DFT results

Calculations on YSc2Mg3 (No. 123) with r²SCAN yield a ρ of 2.81 g/cm³.
Calculations on Fe6GeSi (No. 123) with r²SCAN (remark: elastically unstable) yield a ρ of 7.77 g/cm³.